Calculated properties

With r²SCAN, we obtain for trigonal Ag2 H1 (P-3m1) a ρλ figure of merit for c-axis transport of 12.69 10⁻¹⁶ Ω m².

With GGA-PBEsol, we obtain for LaRuSi (P4/nmm) a ρλ figure of merit for c-axis transport of 11.96 10⁻¹⁶ Ω m².

Calculations on hexagonal Ag1 Ge1 Li1 (P6_3mc) (on the lattice of LiGaGe) with GGA-PBEsol yield a ρλ figure of merit for c-axis transport of 8.822 10⁻¹⁶ Ω m².

With GGA-PBE, we obtain for B2 ZrRu (Pm-3m) (+1.5% biaxial strain in the (001) plane) a ρλ figure of merit for c-axis transport of 17.45 10⁻¹⁶ Ω m², an energy relative to the unstrained structure of 8.081 meV per atom and an avg. in-plane stress (+ = tension) of 5.119 GPa.

With r²SCAN, we obtain for rhombohedral C2 Hf1 Mo1 W1 (R3m) a ρλ figure of merit for c-axis transport of 10.43 10⁻¹⁶ Ω m².

With GGA-PBEsol, we obtain for TaZr2C2N (P3m1) (on the lattice of HfZr2C2N) a ρλ figure of merit for c-axis transport of 14.88 10⁻¹⁶ Ω m².

Calculations on tetragonal Ga3 Nb1 (I4/mmm) (-0.75% biaxial strain in the (001) plane) with r²SCAN yield a ρλ figure of merit for c-axis transport of 40.13 10⁻¹⁶ Ω m², an energy relative to the unstrained structure of 1.919 meV per atom and an avg. in-plane stress (+ = tension) of -2.684 GPa.

Calculations on tetragonal Ge1 Si1 Ta1 (P4/nmm) (on the lattice of WGeSi) with GGA-PBEsol yield a ρλ figure of merit for c-axis transport of 15.29 10⁻¹⁶ Ω m².

Calculations on L12 PdCu3 (Pm-3m) (+1.6% biaxial strain in the (001) plane, other dimensions held) with r²SCAN yield a ρλ figure of merit for c-axis transport of 8.256 10⁻¹⁶ Ω m², an energy relative to the unstrained structure of 6.676 meV per atom and an avg. in-plane stress (+ = tension) of 5.182 GPa.

With GGA-PBEsol, we obtain for alpha-titanium (P6_3/mmc) (-2.4% biaxial strain in the (0001) plane, other dimensions held) a ρλ figure of merit for c-axis transport of 9.317 10⁻¹⁶ Ω m² and an avg. in-plane stress (+ = tension) of -7.215 GPa.

Calculations on tetragonal Ge3 La1 Rh1 (I4mm) with GGA-PBEsol yield a ρλ figure of merit for c-axis transport of 18.59 10⁻¹⁶ Ω m².

Calculations on IrO2 (P42/mnm) (+2.4% biaxial strain in the (001) plane, other dimensions held) with GGA-PBEsol yield a ρλ figure of merit for c-axis transport of 16.00 10⁻¹⁶ Ω m², an energy relative to the unstrained structure of 21.83 meV per atom and an avg. in-plane stress (+ = tension) of 13.03 GPa.

Calculations on silver (+1.5% biaxial strain in the (001) plane, other dimensions held) with revPBE yield a ρλ figure of merit for c-axis transport of 8.943 10⁻¹⁶ Ω m², an energy relative to the unstrained structure of 4.620 meV per atom and an avg. in-plane stress (+ = tension) of 2.499 GPa.

Calculations on hexagonal Ag2 Au1 Sn1 (P-6m2) with r²SCAN yield a ρλ figure of merit for c-axis transport of 13.10 10⁻¹⁶ Ω m², a Poisson's ratio ν_H in the Hill approximation of 0.454, a longitudinal sound speed in the polycrystalline material of 2.917 km/s, a transverse elastic wave velocity in the polycrystal of 0.849 km/s and a Debye temperature (elastic) of 107.0 K.

Calculations on hexagonal Si2 Ta1 V1 (P-6m2) with r²SCAN yield a ρλ figure of merit for c-axis transport of 11.31 10⁻¹⁶ Ω m².

Calculations on rhombohedral C2 Hf1 V1 W1 (R3m) with GGA-PBEsol yield a ρλ figure of merit for c-axis transport of 15.47 10⁻¹⁶ Ω m².

Calculations on tetragonal lanthanum nickel borocarbide (I4/mmm) with r²SCAN yield a ρλ figure of merit for c-axis transport of 20.53 10⁻¹⁶ Ω m².

Calculations on Li3Ga2 (R-3m) with GGA-PBE yield a ρλ figure of merit for c-axis transport of 17.86 10⁻¹⁶ Ω m².

Calculations on NaCl-type scandium arsenide (+1% biaxial strain in the (001) plane) with r²SCAN yield a ρλ figure of merit for c-axis transport of 54.25 10⁻¹⁶ Ω m², an energy relative to the unstrained structure of 2.830 meV per atom and an avg. in-plane stress (+ = tension) of 2.141 GPa.

With r²SCAN, we obtain for rhombohedral C1 S1 V1 W1 (R3m) a ρλ figure of merit for c-axis transport of 12.46 10⁻¹⁶ Ω m².

Calculations on tetragonal Ca1 P2 Pd2 (I4/mmm) with GGA-PBEsol yield a ρλ figure of merit for c-axis transport of 9.375 10⁻¹⁶ Ω m².

Calculations on hcp magnesium (P6_3/mmc) with r²SCAN yield a ρλ figure of merit for c-axis transport of 9.726 10⁻¹⁶ Ω m².

With optB86b-vdW, we obtain for B2 IrAl (Pm-3m) (-1% biaxial strain in the (001) plane) a ρλ figure of merit for c-axis transport of 12.89 10⁻¹⁶ Ω m², an energy relative to the unstrained structure of 2.611 meV per atom and an avg. in-plane stress (+ = tension) of -2.182 GPa.

With r²SCAN, we obtain for tetragonal Pd2 Si2 Y1 (I4/mmm) a ρλ figure of merit for c-axis transport of 7.523 10⁻¹⁶ Ω m².